formula; symmetry; system; functional; remark; result
Sr₃Bi₂Se₆; R3̄m; neutral vacancy on the selenium sublattice (next to 6 Sr), 33-atom host supercell; r2SCAN+D4; doubtful; "net spin moment of the cell 0.249 μB; largest spin moment on one atom 0.011 μB"
Ca4Al6O13; I-43m; Ni substituting for Al, 1 in 12; rMS-RPBEl; -; "net spin moment of the cell 3 μB; largest spin moment on one atom 1.982 μB"
barium indate; Pmm2; neutral vacancy on the indium sublattice (4-fold site), 36-atom host supercell; r2SCAN; doubtful: the moment doesn't fit the electron count, so bands are partly filled on this k-mesh; "net spin moment of the cell 2.333 μB; largest spin moment on one atom 0.714 μB"
stibnite (antimony sulfide); -; chromium replacing antimony (3-fold site), substituted fraction x = 1/16; r2SCAN; -; "net spin moment of the cell 3 μB; largest spin moment on one atom 2.862 μB"
UCuPO; P4/nmm; nickel replacing copper, substituted fraction x = 1/8; HISS; -; "net spin moment of the cell 15.95 μB; largest spin moment on one atom 1.704 μB"
ZrMo2O8; P-3m1; Au substituting for Mo, 16.7% Au; r2SCAN+D3(BJ); -; "net spin moment of the cell 1 μB; largest spin moment on one atom 0.311 μB"
C15 uranium dialuminide; -; strontium replacing uranium, substituted fraction x = 1/8; PBEsol; doubtful; net spin moment of the cell 17.32 μB
Sr₂ZrPbO₆; P2₁/c; bismuth replacing zirconium, substituted fraction x = 1/4; r2SCAN; -; "net spin moment of the cell 0.999 μB; largest spin moment on one atom 0.132 μB"
CuInW₂O₈; P2; nitrogen replacing oxygen (site 3 of 4), substituted fraction x = 1/16; LDA; -; "net spin moment of the cell 1 μB; largest spin moment on one atom 0.382 μB"
Li₅NBr₂; Immm; tellurium replacing bromine, substituted fraction x = 1/8; r2SCAN+D3(BJ); -; "net spin moment of the cell 1 μB; largest spin moment on one atom 0.206 μB"
Ac₂FeN₃; Immm; ruthenium replacing iron, substituted fraction x = 1/6; PBEsol; doubtful: the cell isn't fully relaxed; "net spin moment of the cell 2.123 μB; largest spin moment on one atom 2.033 μB"
O1-nickel dioxide; -; sodium replacing nickel, substituted fraction x = 1/9; LDA; -; "net spin moment of the cell 2.953 μB; largest spin moment on one atom 0.310 μB"
MnHg7S8; P-4m2; far pair; Hartree-Fock; -; "net spin moment of the cell 10 μB; largest spin moment on one atom 4.706 μB"
Mg₄Zn₄S₅Se₃; P3m1; copper replacing zinc (site 4 of 4), substituted fraction x = 1/12; r2SCAN+rVV10; doubtful: the moment doesn't fit the electron count, so bands are partly filled on this k-mesh; "net spin moment of the cell 0.555 μB; largest spin moment on one atom 0.207 μB"
zircon-type gadolinium vanadate; -; tungsten replacing vanadium, x_W = 25%; PBEsol; doubtful; "net spin moment of the cell 27.39 μB; largest spin moment on one atom 6.772 μB"
antiferroelectric PZO; -; silver replacing lead (8-fold site), substituted fraction x = 1/8; r2SCAN+rVV10; -; "net spin moment of the cell 1 μB; largest spin moment on one atom 0.161 μB"
strontium tungstate; C2/c; titanium replacing strontium, substituted fraction x = 1/4; PBEsol; -; net spin moment of the cell 1.999 μB
Rb₄PbBr₆; R3̄c; gallium replacing lead, substituted fraction x = 1/4; PBEsol; -; "net spin moment of the cell 1 μB; largest spin moment on one atom 0.353 μB"
2H-cuprous aluminate; -; rhodium replacing copper, x_Rh = 25%; PBEsol; doubtful; "net spin moment of the cell 0.314 μB; largest spin moment on one atom 0.250 μB"
arsenic pentasulfide; C2/c; iodine replacing sulfur (site 2 of 3), substituted fraction x = 1/20; rVV10; doubtful: the moment doesn't fit the electron count, so bands are partly filled on this k-mesh; "net spin moment of the cell 0.799 μB; largest spin moment on one atom 0.134 μB"
La₂TaN₃O; Immm; neutral vacancy on the tantalum sublattice, 35-atom host supercell; PBEsol; doubtful: the cell isn't fully relaxed; "net spin moment of the cell 0.777 μB; largest spin moment on one atom 0.387 μB"
B3 beryllium selenide; -; phosphorus replacing beryllium, substituted fraction x = 1/27; LDA; doubtful; "net spin moment of the cell 0.330 μB; largest spin moment on one atom 0.075 μB"
reidite (ZrSiO4); I41/a; Re substituting for Zr, 1 in 8; mTASK; -; "net spin moment of the cell 0.992 μB; largest spin moment on one atom 0.896 μB"
cubic barium stannate; Pm3̄m; silver replacing tin, substituted fraction x = 1/7; PBEsol; -; "net spin moment of the cell 0.997 μB; largest spin moment on one atom 0.333 μB"